1. amorphous In-Ga-Zn-O (In:Ga:Zn = 1:4:1), Ga atom (bonded to 4 O at 1.82 to 1.85 Å) (the higher in coupling of 2 such), no defects, quench #4: r²SCAN (remark: such values missed their lab check; a learned potential made the glass) C_Q(⁷¹Ga) 13.2 MHz, EFG asymmetry parameter η 0.79
2. amorphous In-Ga-Zn-O (In:Ga:Zn = 3:2:1), Ga atom (bonded to 4 O at 1.82 to 1.89 Å), no defects, quench #8: r²SCAN (remark: such values missed their lab check; a learned potential made the glass) C_Q(⁷¹Ga) 10.5 MHz, EFG asymmetry parameter η 0.72